Within HSE06 hybrid DFT, InGa4P4Sb [Cm] is found to have an average distance from In to its 4 nearest neighbors of 2.545 Å and an average distance from Ga to its 4 nearest neighbors of 2.444 Å.
Cd3In2GaP3Se3 [Cm] was studied in HSE06 hybrid DFT, where its average distance from In to its 4 nearest neighbors equals 2.588 Å and its average distance from Ga to its 4 nearest neighbors equals 2.420 Å.
Within HSE06 hybrid DFT, CdZnAl2In2O8 [Cm] is found to have an average distance from In to its 4 nearest neighbors of 2.132 Å and an average distance from Al to its 4 nearest neighbors of 1.895 Å.
InGa2AlP3Sb [Cm] was studied in HSE06 hybrid DFT, where its average distance from In to its 4 nearest neighbors equals 2.586 Å and its average distance from Ga to its 4 nearest neighbors equals 2.460 Å.
Within HSE06 hybrid DFT, Al3InS6 [Cm] is found to have an average distance from In to its 4 nearest neighbors of 2.483 Å and an average distance from Al to its 4 nearest neighbors of 2.274 Å.
AlIn3P4 [Cm] was studied in r2SCAN meta-GGA, where its average distance from In to its 4 nearest neighbors equals 2.543 Å and its average distance from Al to its 4 nearest neighbors equals 2.413 Å.
InGa3Sb4Se4 [Cm] was studied in r²SCAN+D3(BJ), where its average distance from In to its 4 nearest neighbors equals 2.671 Å and its average distance from Ga to its 4 nearest neighbors equals 2.518 Å.
Within r2SCAN meta-GGA, Al3InS2Se4 [P1] is found to have an average distance from In to its 4 nearest neighbors of 2.571 Å.
Within r2SCAN meta-GGA, In4GaAs4P [Imm2] is found to have an average distance from In to its 4 nearest neighbors of 2.623 Å.
Within DFT (PBEsol), InSb2GaAlAs5 [Cm] is found to have an average distance from In to its 4 nearest neighbors of 2.657 Å and an average distance from Sb to its 4 nearest neighbors of 2.781 Å.
Within HSE06 hybrid DFT, InGaPSb [Cc] is found to have an average distance from In to its 4 nearest neighbors of 2.688 Å and an average distance from Ga to its 4 nearest neighbors of 2.522 Å.